Calculated properties

formula; method; energy relative to the Pa-3 structure [meV/atom]
fluorite-type germanium(IV) oxide; LAK; 539.9